First-principles data

Crystal; Symmetry; Theory; Result
Ti2S3; R-3; DFT (r2SCAN); "position of the reflectivity dip 650 nm; reflectivity at the dip wavelength 28 %"
Hf2ZrPt; P4/mmm, No. 123; DFT (r2SCAN); "hyperbolic spectral bandwidth Δ(ħω) 0.00 eV; average interband ε₂ between 800 and 2500 nm 46"